DFT results

crystal & symmetry & system & theory & remark & effective mass of electrons [m₀] \\
\hline
ordered RbLiSe0.5Te0.5 & P4mm & - & DFT-PBEsol & - & 0.25 \\
orthorhombic barium metasilicate & - & at a pressure of 3 GPa & DFT-r2SCAN & - & 0.43 \\
rock-salt aluminium nitride & - & - & DFT-HSE06 & - & 0.38 \\
MgB4 & Pnma & +2.4% biaxial strain in the (100) plane, other dimensions held & DFT-r2SCAN & - & 0.44 \\
Cu2 Se4 Zn1 Zr1 & I-42m & - & DFT-PBEsol & - & 0.59 \\
Br2 Cl2 Cs1 Lu1 & R3m & at a pressure of 0.5 GPa & AM05 & doubtful & 1.60 \\
N1 O1 Sb1 & I2_12_12_1 & -1.5% axial strain in the [001] direction & DFT-HSE06 & - & 0.46 \\
Cs1 Hg1 Rb1 Te1 & P-43m & - & DFT-PBEsol & - & 0.32 \\
C4 Cl6 & R-3m & at a pressure of 4.5 GPa & r2SCAN+D4 & - & 1.88 \\
Ba3 Bi1 Na3 Sb2 & P-62m & - & MVS & - & 0.35 \\
Be1 Hg1 Se4 Si1 & I-4 & - & DFT-r2SCAN & - & 0.17 \\
Cd1 I3 Na1 & R-3 & (0001)-plane biaxial strain: +1% & GLLB-SC & - & 0.36 \\
β-vanadia & - & (001)-plane biaxial strain: +1% & r2SCAN+D3(BJ) & doubtful & 1.14 \\
Li2CN2 (dilithium cyanamide) & I4/mmm & (001)-plane biaxial strain: +1% & optB88-vdW & - & 0.85 \\
Ga5Al3Sb8 & Amm2 & - & DFT-PBEsol & - & 0.03 \\
Al2 Mg2 Se5 & P-3m1 & - & r2SCAN+D3(BJ) & - & 0.21 \\